Calculated properties

According to HSE06 hybrid DFT, LiTlF4 (I41/a) has a calculated bandgap of 4.75 eV.

At the r2SCAN meta-GGA level, Ag2Al2GeO6 (C2/m) shows a bulk/shear modulus ratio of 3.09, a longitudinal speed of sound of 5.93 km/s, a transverse speed of sound of 2.82 km/s, a Debye-averaged speed of sound of 3.17 km/s, a Debye temperature of 414 K and a κL,min of 1.2 W m-1 K-1.

According to r2SCAN+rVV10, La2YBi2 (P4/mbm) has a mean Bader atomic volume of lanthanum of 26.6 Å³, a mean Bader atomic volume of yttrium of 28.4 Å³ and a mean Bader atomic volume of bismuth of 41.9 Å³.

At the r2SCAN+rVV10 level, C15H12CuIN2O (P-1) shows a Vzz at the Cu nucleus of -5.39 ×10²¹ V/m², an EFG asymmetry (Cu) of 0.37, a magnitude of CQ(Cu) of 28.7 MHz, a maximum copper nuclear quadrupole resonance (NQR) frequency of 14.7 MHz, a Vzz at the O nucleus of -13.0 ×10²¹ V/m² and an EFG asymmetry (O) of 0.25.

According to r2SCAN meta-GGA, Pd6InSn (P4/mmm) has an incompressibility of 164 GPa.

At the r2SCAN+U level, Ca2BiNiO6 (P21/m) shows a volume per atom of 12.2 Å³/atom.

According to r2SCAN meta-GGA, BaRhSn (P213) has an elastic stiffness C11 of 62.4 GPa, an elastic stiffness C12 of 43.8 GPa and an elastic stiffness C44 of 8.0 GPa.

According to r2SCAN meta-GGA, Sr3CaPd (C2/m) has an elastic stiffness C44 of 10.0 GPa, an elastic stiffness C55 of 10.3 GPa, an elastic stiffness C66 of 10.5 GPa, an elastic stiffness C15 of 1.6 GPa, an elastic stiffness C25 of -0.1 GPa and an elastic stiffness C35 of 1.5 GPa.

At the r2SCAN+rVV10 level, C2H7NO2S (P21/c) shows a Vzz at the N nucleus of -9.85 ×10²¹ V/m², an EFG asymmetry (N) of 0.35, a magnitude of CQ(N) of 4.87 MHz, a maximum nitrogen nuclear quadrupole resonance (NQR) frequency of 4.08 MHz, a Vzz at the S nucleus of 2.99 ×10²¹ V/m² and an EFG asymmetry (S) of 0.79.

At the r2SCAN+rVV10 level, C12H12N4O8P2Zn2 (P21/c) shows a number of electrons in occupied 2p states per O atom of 5.1, an oxygen 2p band centre (filled states only, valence band top at zero) of -3.03 eV, a number of electrons in occupied 2p states per N atom of 3.5, a nitrogen 2p band centre (filled states only, valence band top at zero) of -5.27 eV, a number of electrons in occupied 1s states per H atom of 0.6 and a hydrogen 1s band centre (filled states only, valence band top at zero) of -6.44 eV.

According to r2SCAN meta-GGA, Sc6Ru5Sn (Immm) has an elastic stiffness C44 of 59.2 GPa, an elastic stiffness C55 of 80.5 GPa and an elastic stiffness C66 of 58.7 GPa.

According to r2SCAN + spin-orbit coupling, TlIn2PaBr8 (P2/m) has a spin-orbit-induced spin splitting in the valence band of 0.00 meV, a valence-band spin-splitting coefficient α of 0.00 eV Å, a spin splitting of the conduction band of 0.00 meV and a coefficient α of the linear-in-k spin splitting in the conduction band of 0.00 eV Å.

At the r2SCAN+rVV10 level, CuInGa4Te8 (P-42m) shows a hull distance of 11 meV per atom, a cohesive energy of 3.15 eV/atom, a ρ of 5.74 g/cm^3 and a spin-orbit-corrected formation energy per atom of -0.359 eV/atom.

According to r2SCAN meta-GGA, LuTeI (P3m1) has an Eg (r2SCAN, no SOC) of 2.15 eV.

At the r2SCAN+U level, NaDyNiWO6 (P21) shows an electron density-of-states effective mass of 11 m0, an electron effective density of states (Nc) at 300 K of 9.7e+20 cm⁻³, an energy separation to the next conduction band of the same spin of 0.00 eV, an effective mass (holes) of 5.9 m0, a density-of-states mass md* for holes of 6.1 m0 and an effective density of states at the valence band edge at 300 K of 3.8e+20 cm⁻³.

At the r2SCAN+U level, NiPtPoO6 (P42nm) shows a net spin moment of 0.00 μB/atom.

At the r2SCAN meta-GGA level, SrAg2Al (R-3m) shows a closest Ag–Al contact distance of 2.69 Å and a closest Sr–Ag contact distance of 3.22 Å.

According to r2SCAN+rVV10, LiCa2BiSe4 (P2/m) has an electron density-of-states effective mass of 0.43 m0, an electron effective density of states (Nc) at 300 K of 7.1e+18 cm⁻³, an energy of the next conduction band above the lowest one of 0.62 eV, an effective mass (holes) of 0.90 m0, a density-of-states mass md* for holes of 2.5 m0 and an effective density of states at the valence band edge at 300 K of 9.7e+19 cm⁻³.

At the r2SCAN+rVV10 level, K2BaCdAs2 (Pmc21) shows an electron effective mass along the a axis of 0.11 m0, an electron effective mass along the c axis of 0.16 m0 and a b-axis electron effective mass of 0.19 m0.

At the r2SCAN meta-GGA level, Ti2NbZn (P4/mmm) shows a reflectivity at 450 nm of 57 %, a reflectivity at 550 nm of 56 %, a reflectivity at 633 nm of 53 % and a reflectivity at 650 nm of 52 %.

According to r2SCAN+U, Na2CuFeF7 (Cc) has an incompressibility of 58 GPa.

According to r2SCAN meta-GGA, La2HfPt3Ge4 (P-4m2) has a ρλ product along the least favorable axis of 113 ×10⁻¹⁶ Ω m².

According to r2SCAN+rVV10, K4CdCl6 (R-3c) has a Vzz at the Cd nucleus of -0.083 ×10²¹ V/m², an EFG asymmetry (Cd) of 0.00, a Vzz at the Cl nucleus of 6.03 ×10²¹ V/m², an EFG asymmetry (Cl) of 0.22, a magnitude of CQ(Cl) of 11.9 MHz and a maximum chlorine nuclear quadrupole resonance (NQR) frequency of 6.00 MHz.

According to r2SCAN meta-GGA, Mg2RhGa6 (P-3m1) has an E_f of -0.25 eV/atom.